First-principles data

baddeleyite-type HfO2, Li interstitial defect neighboring a C atom occupying an O lattice site, charge 0, spin 1/2, on the O site with 4 Hf at a mean 2.20 Å, about C1 symmetry, nucleus: O with 4 Hf at 2.15 to 2.22 Å, 2.71 Å from the atom with the most spin
functional: PBEsol on HSE06 geometries
Fermi contact hyperfine coupling a_iso of ¹⁷O: -5.21 MHz
axial component of the ¹⁷O hyperfine tensor, (A∥ − A_iso)/2: -4.37 MHz
C_Q(¹⁷O): -0.62 MHz
∫(ρ↑ − ρ↓) dV over the atom's Voronoi cell: 0.027 electrons

rutile GeO2, Ru atom occupying a Ge lattice site, charge 0, spin 1, about D2h symmetry, nucleus: O with 3 Ge at 1.88 to 1.91 Å, 3.93 Å from the atom with the most spin, mean of 8 alike
functional: DD-PBE0 on HSE06 geometries
Fermi contact hyperfine coupling a_iso of ¹⁷O: -0.89 MHz
axial component of the ¹⁷O hyperfine tensor, (A∥ − A_iso)/2: -0.39 MHz
C_Q(¹⁷O): 7.99 MHz
∫(ρ↑ − ρ↓) dV over the atom's Voronoi cell: 0.003 electrons

α-Al2O3, Hf atom occupying an Al lattice site neighboring a Ca atom occupying an Al lattice site, charge +2, spin 1, about C1 symmetry, nucleus: O with 3 Al at 1.87 to 1.94 Å, 1 O at 2.13 Å and 1 Ca at 2.14 Å, 5.83 Å from the atom with the most spin
functional: DD-PBE0 on HSE06 geometries
Fermi contact hyperfine coupling a_iso of ¹⁷O: -37.4 MHz
axial component of the ¹⁷O hyperfine tensor, (A∥ − A_iso)/2: -37.6 MHz
C_Q(¹⁷O): -7.23 MHz
∫(ρ↑ − ρ↓) dV over the atom's Voronoi cell: 0.449 electrons

monoclinic ZrO2 in P21/c, Cl on O's site next to Mg on Zr's site, charge 0, spin 1/2, on the O site with 3 Zr at a mean 2.09 Å, about C1 symmetry, nucleus: O with 2 Zr at 2.14 to 2.15 Å and 1 Mg at 2.33 Å, with the most spin
functional: DD-PBE0 on HSE06 geometries
remark: this charge is never the stable one
Fermi contact hyperfine coupling a_iso of ¹⁷O: -42.2 MHz
axial component of the ¹⁷O hyperfine tensor, (A∥ − A_iso)/2: -116 MHz
C_Q(¹⁷O): -13.3 MHz
∫(ρ↑ − ρ↓) dV over the atom's Voronoi cell: 0.754 electrons

MgO in Fm-3m, #225, Ti atom occupying a Mg lattice site, charge +1, spin 1/2, about D4h symmetry, nucleus: O with 6 Mg at 2.08 to 2.11 Å, 4.7 Å from the atom with the most spin, mean of 8 alike
functional: r²SCAN on HSE06 geometries
remark: in a test radical the isotropic part was over 25% off the all-electron value
Fermi contact hyperfine coupling a_iso of ¹⁷O: -0.62 MHz
axial component of the ¹⁷O hyperfine tensor, (A∥ − A_iso)/2: -0.18 MHz

cubic O3Y2, O interstitial neighboring a Hf atom occupying an Y lattice site, charge 0, spin 1/2, on the Y site with 6 O at a mean 2.28 Å, about C1 symmetry, nucleus: O with 4 Y at 2.23 to 2.32 Å, 2.82 Å from the atom with the most spin
functional: PBEsol on HSE06 geometries
remark: this charge is never the stable one
Fermi contact hyperfine coupling a_iso of ¹⁷O: -4.13 MHz
axial component of the ¹⁷O hyperfine tensor, (A∥ − A_iso)/2: -6.22 MHz
C_Q(¹⁷O): -0.68 MHz
∫(ρ↑ − ρ↓) dV over the atom's Voronoi cell: 0.039 electrons

HfZrO4 in Pc, Al on Zr's site next to W on Hf's site, polar orthorhombic phase, Hf and Zr in alternate (001) planes, charge -2, spin 3/2, about C1 symmetry, nucleus: O with 1 Hf at 2.03 Å and 2 Zr at 2.03 to 2.14 Å, 2.89 Å from the atom with the most spin
functional: r²SCAN on HSE06 geometries
remark: in a test radical the isotropic part was over 25% off the all-electron value
Fermi contact hyperfine coupling a_iso of ¹⁷O: -7.56 MHz
axial component of the ¹⁷O hyperfine tensor, (A∥ − A_iso)/2: -0.85 MHz

β-Ga2O3, Si atom occupying a Ga lattice site neighboring a Li atom occupying a Ga lattice site, charge +1, spin 1, on the Ga site with 4 O at a mean 1.84 Å and the Ga site with 4 O at a mean 1.84 Å, about C1 symmetry, nucleus: O with 1 Li at 1.97 Å and 2 Ga at 2.00 to 2.03 Å, with the most spin
functional: PBEsol on HSE06 geometries
Fermi contact hyperfine coupling a_iso of ¹⁷O: -12.8 MHz
axial component of the ¹⁷O hyperfine tensor, (A∥ − A_iso)/2: -50.2 MHz
C_Q(¹⁷O): -9.63 MHz
∫(ρ↑ − ρ↓) dV over the atom's Voronoi cell: 0.718 electrons

α-quartz O2Si, Ga atom occupying a Si lattice site neighboring an As atom occupying a Si lattice site, charge +1, spin 1/2, about C1 symmetry, nucleus: O with 2 Si at 1.59 to 1.63 Å, 2.55 Å from the atom with the most spin
functional: r²SCAN on HSE06 geometries
remark: HSE06, which gave the structure, may spread the hole too far; in a test radical the isotropic part was over 25% off the all-electron value
Fermi contact hyperfine coupling a_iso of ¹⁷O: -12.6 MHz
axial component of the ¹⁷O hyperfine tensor, (A∥ − A_iso)/2: -13.6 MHz

wurtzite OZn in P6_3mc, #186, N atom occupying an O lattice site neighboring a Ga atom occupying a Zn lattice site, charge +1, spin 1/2, about Cs symmetry, nucleus: O with 4 Zn at 1.97 to 1.99 Å, 3.13 Å from the atom with the most spin, mean of 2 alike
functional: PBEsol on HSE06 geometries
Fermi contact hyperfine coupling a_iso of ¹⁷O: -6.33 MHz
axial component of the ¹⁷O hyperfine tensor, (A∥ − A_iso)/2: -8.03 MHz
C_Q(¹⁷O): -0.56 MHz
∫(ρ↑ − ρ↓) dV over the atom's Voronoi cell: 0.049 electrons